First-principles data

1. molybdenum phosphide (#187), free-standing [2-1-10] NW (diameter 1.91 nm), 64-atom Mo32P32 repeat unit: PBEsol on rescaled r²SCAN geometries (remark: this method missed its lab check on elements' work functions) work function 4.55 eV
2. bare α-Al2O3(1-102), ordered monolayer of the amine C4H11N (R-NH2 → RNH2*, R = butyl): optB88-vdW on rev-vdW-DF2 geometries (remark: not checked against measurements; a small difference, which magnifies errors) reaction energy per added molecule (on going from 2.74 to 4.11 per nm², negative if favourable) -2.0 eV